First-principles data

Ni2Ir2GeSi (P4/mmm) was studied in MACE-MPA-0 (machine-learned potential) (remark: without LO-TO splitting), where its top zone-centre optical mode equals 354 cm-1.